Compound & Space group & Case & Method & Remark & Smallest-magnitude principal component of the carbon-13 HFC tensor [MHz] & Middle principal component of the carbon-13 HFC tensor (ordered by magnitude) [MHz] & Largest-magnitude principal component of the carbon-13 HFC tensor [MHz] & Part of the ¹³C hyperfine constant a_iso due to core-electron spin polarization [MHz] \\
\hline
cubic diamond (C) & - & O_C, charge -1, spin 1/2, about Cs symmetry, nucleus: C with 3 C at 1.47 to 1.49 Å, with the most spin & hybrid DFT (HSE06) & - & 103 & 103 & 298 & -77.5 \\
3C-SiC & F-43m & V_Si, 3C polytype, charge +1, spin 1/2, about C2v symmetry, nucleus: C with 4 Si at 1.89 to 1.90 Å, 2.94 Å from the atom with the most spin, mean of 4 alike & hybrid DFT (HSE06) & a lower, rearranged state exists; the state is in doubt; may be spin-contaminated & 11.2 & 11.7 & 23.1 & -3.94 \\
diamond cubic Si & Fd-3m & nearest-neighbor C_i–Sb_Si pair, charge 0, spin 1/2, about Cs symmetry, nucleus: C with 3 Si at 1.77 to 1.80 Å, part of the defect, 1.77 Å from the atom with the most spin & hybrid DFT (HSE06) & rough, as it's sensitive to the k-mesh & -0.38 & 0.46 & 5.26 & -0.83 \\
low quartz (SiO2) & - & nearest-neighbor C_Si–C_O pair, charge +1, spin 1/2, about C1 symmetry, nucleus: C with 1 O at 1.33 Å, 1 C at 1.45 Å and 1 Si at 1.93 Å, part of the defect and with the most spin & hybrid DFT (HSE06) & - & 22.6 & 24.1 & 201 & -68.1 \\